Simulation summary

When Na2Li2SeS3 in P3m1 is calculated with PBE+D3(BJ) (remark: doubtful: it includes the strain energy of another functional's geometry), the formation energy referenced to the P3m1 phases of NaLiS₂ and NaLiSe₂ is -2.608 meV atom⁻¹.